Computed values

formula	symmetry	case	theory	remark	result
carbon	#227	complex of a substitutional Mg impurity and H in an interstitial position, net spin 2 μB at charge +1 and 1 μB at charge 0	HISS	such values missed their lab check	ΔE_rel at q = +1, initial geometry q = 0 0.20 eV; electron–phonon coupling strength (Huang–Rhys factor) in charge state +1, from the geometry of charge state 0 3.0; effective phonon frequency ħΩ for charge state +1 in the +1/0 configuration coordinate diagram 69 meV; ΔE_rel at q = 0, initial geometry q = +1 0.24 eV; electron–phonon coupling strength (Huang–Rhys factor) in charge state 0, from the geometry of charge state +1 3.4; effective phonon frequency ħΩ for charge state 0 in the +1/0 configuration coordinate diagram 70 meV
zinc blende aluminum arsenide	#216	complex of H in an interstitial position and H in an interstitial position, charge 0, nearly D2d symmetry, local vibrational mode: the highest of 3, mainly a stretch of H-H	r²SCAN	-	harmonic isotopic wavenumber shift for H → D substitution at both H sites of the defect -1155.6 1/cm; harmonic isotopic frequency ratio ω_H/ωD (D substituted at both H sites of the defect) 1.414
ordered Hf₀.₅Zr₀.₅O₂	#7	complex of substitutional F on the O site and substitutional Ti on the Hf site, polar orthorhombic phase, Hf and Zr in alternate (001) planes, charge +1, on the O site with 2 Hf at 2.04 to 2.13 Å and 1 Zr at 2.17 Å, atom: Ti with 6 O at 1.87 to 2.25 Å and 1 F at 2.34 Å, part of the defect	r²SCAN ΔSCF	such values missed their lab check, which had only other elements	Ti 2p core-level binding energy shift relative to substitutional Ti on the Hf site in charge state 0 0.17 eV; Ti 2p initial-state CLS vs. Ti_Hf (q = 0) 0.11 eV; core-hole screening contribution to the Ti 2p binding-energy shift with respect to substitutional Ti_Hf with charge 0 0.06 eV
alpha-quartz GeO2	P3121	Cu migration by the interstitial mechanism, path: the lowest for long-range travel along one line, charge +2	r²SCAN	a rival form or path lies close; the supercell may bias an open shell's anisotropy; not checked against measurements	diffusion barrier at -1.5% volume change under isotropic (hydrostatic) strain 0.202 eV; diffusion barrier at +1.5% volume change under isotropic (hydrostatic) strain 0.185 eV; migration barrier Em (ε_biaxial = -2%, (001) plane) 0.191 eV; migration barrier Em (ε_biaxial = +2%, (001) plane) 0.196 eV; lowest migration barrier over all orientations with uniaxial stress along [100] giving -1% strain 0.215 eV; lowest migration barrier over all orientations with uniaxial stress along [100] giving +1% strain 0.203 eV